Benchmark for GdCr4Al8 (I4/mmm)

Lattice constant c. Calculations give 5.058 Å with PBE+U. In the lab it is 5.128 Å (CeMn4Al8 type).

Lattice constant a. Calculations give 8.958 Å with PBE+U. In the lab it is 8.967 Å (CeMn4Al8 type).